{"formula": "TaWCo6", "sg": "P-6m2", "xc": "EAM (force field)", "elastic tensor component C11 [GPa]": 128.0, "elastic tensor component C12 [GPa]": 388.1, "elastic tensor component C13 [GPa]": 144.1, "elastic tensor component C33 [GPa]": 355.1, "elastic tensor component C44 [GPa]": 47.15}